{"formula": "ZnAgCuGeS4", "sg": "I-4", "xc": "LDA", "energy relative to the composition-weighted average of Cu2ZnGeS4 and Ag2ZnGeS4 in their I-42m forms [meV per atom]": 6.638}
{"formula": "CaAg2InS4 (calcium silver indium sulfide)", "sg": "I-42m", "xc": "GGA-PBEsol", "bulk modulus K [GPa]": 59}